First-principles data

Q: What does r²SCAN give for the near-interfacial Au_Si defect with H incorporated in SiO2-on-Si(001) (3.6 Å into the Si from interface 1) (remark: one site in one model; not checked against measurements)?
A: The binding energy (positive if bound) relative to a free H atom (Fermi level at the CBM of Si) is 2.15 eV.